Calculated properties

| compound | symmetry | case | method | average DOS within approximately ±0.2 eV of the Fermi level [states/eV per atom] | E_strained − E_unstrained [meV atom⁻¹] | average in-plane stress (tensile positive) [GPa] |
|---|---|---|---|---|---|---|
| Ga2S2Te | R-3m | -3% (0001) biaxial strain, out-of-plane dimension fixed | r2SCAN+D3(BJ) | 0.216 | 23.38 | -6.079 |